Calculated properties

GGA-PBEsol gives substitutional hydrogen on the fluorine site (H_F) in F1 Li1 in Fm-3m, #225 (sublattice concentration 1/27) (remark: doubtful: it includes the strain energy of another functional's geometry) a substitution energy of 5.2 eV. rev-vdW-DF2 predicts that neutral interstitial tellurium (Te_i) in ordered W0.5Mo0.5Te2 in P-6m2, #187 (supercell of 24 atoms) has a theoretical energy gap between occupied and unoccupied states of 0.000 eV. HSE06@PBE gives a freestanding sheet of 2H-WSSe in P63mc, #186 (2-layer-thick film) (remark: doubtful) an electron affinity (EA) of 3.0 eV. GGA-PBEsol predicts that spinel CdCr2Se4 has an E_f of -0.5 eV atom⁻¹. PBE+D3(BJ) gives Si substituting for In (site 4 of 4) in In4Se3S in P3m1 (1 in 16) an a-axis lattice constant of 4.009 Å, a lattice constant c of 16.25 Å, a ⟨d⟩ from the doped site to its 4 NNs of 2.308 Å and a change in cell volume per atom of -0.868 %. GGA-PBEsol gives a (100) film of NaGa4 (about 8 Å thick) (remark: doubtful) a DOS near EF (about ±0.2 eV) of 0.423 states/eV per atom. GGA-PBE predicts that a neutral Mn vacancy in MnNiTi2O6 in R3 (40-atom cell) has an average outward displacement of the defect's nearest neighbors of 0.097 Å and a maximum host-atom displacement of 0.200 Å. GGA-PBEsol gives a (11-20)-oriented ordered Sn0.5Ge0.5Se0.5Te0.5 surface in R3m, #160 (6.3 Å thick) a surface energy σ of 0.4 J m-2. AM05 predicts that a (11-20)-oriented Al1 N2 W1 surface in P3m1, #156 (7.4 Å thick) (remark: doubtful: it includes the strain energy of another functional's geometry) has a surface energy σ of 1.5 J m-2. GGA-PBE gives a neutral germanium-on-silicon antisite defect (Ge_Si) (3-fold site) in C1 Ge1 Si2 in P3m1, #156 (supercell of 36 atoms) an average outward displacement of the defect's nearest neighbors of 0.389 Å and a maximum host-atom displacement of 0.390 Å. GGA-PBE predicts that ordered Cd0.5Zn0.5S0.5Se0.5 in P3m1, #156 has a V/N of 25 Å3/atom. HSE06@PBE predicts that a freestanding sheet of ordered GaSe0.75S0.25 in Cm, #8 (4-layer-thick film) has a theoretical smallest direct gap of 2.084 eV. LDA predicts that substitutional chlorine on the carbon site (Cl_C) (next to 1 Nb, 4 Ta and 1 Ti) in C6 Nb3 Ta2 Ti1 in Pm, #6 (16.7% Cl substitution) has a DOS near EF (about ±0.4 eV) of 0.435 states/eV per atom. SevenNet-0 (machine-learned potential) predicts that Co1 Mo1 Si1 in F-43m, #216 (remark: without LO-TO splitting) has a top zone-centre optical mode of 292 cm^-1. GGA-PBE gives a neutral tantalum-site vacancy (V_Ta) (site 1 of 3) in ordered Ta1.5Nb0.5TiC3 in Pm, #6 (24-atom simulation cell, with respect to the elemental phases) a formation enthalpy of 5.4 eV. vdW-DF-cx predicts that a (010)-oriented Al2 Ba3 Si2 surface in Immm, #71 (5.1 Å thick) has a WF of 0.3 eV.